We ran PET-MAD-S 1.6 (machine-learned potential) on InGaAsSb (Pm) and found that its E_f is -0.28 eV per atom.